Simulation summary

* B atom occupying an Ta site in amorphous Ta75Si25, mean of the per-site values: RPBE on r²SCAN geometries (remark: not checked against measurements; a learned potential made the glass; sites were chosen for an easy hop of the host's atom) migration barrier into a neighboring Ta vacancy 0.96 eV